First-principles data

Compound; Case; Functional; Remark; Intrinsic activation energy of the surface step, from the adsorbed reactant [eV]
the reaction Mo(CH3)F4* → MoF4* + CH3* on Mo(110); -; rev-vdW-DF2; this method missed its lab check; 0.64
reaction Ru(dmbd)* → Ru(CH3C(CH)C(CH2)CH3)* + H* on Ru(0001); dmbd: 2,3-dimethylbutadiene; rev-vdW-DF2; this method missed its lab check; 0.38